Calculated properties

The (100) surface of MgSnFeF6 (space group C2) (5.3 Å film) was studied in HSE12s, where its largest single-site spin moment (m_max) equals 3.544 μ_B.